{"compound": "BiNaSr", "space_group": "P6̄2m, no. 189", "method": "r²SCAN+rVV10", "density [g/cm³]": 5.36, "energy above competing phases [meV/atom]": -75, "cohesive energy [eV/atom]": 2.79}
{"compound": "BeGeTiV₂", "space_group": "I4/mmm, no. 139", "method": "r2SCAN", "density [g/cm³]": 5.79, "cohesive energy [eV/atom]": 4.77, "states at Fermi level [per eV per atom]": 0.43}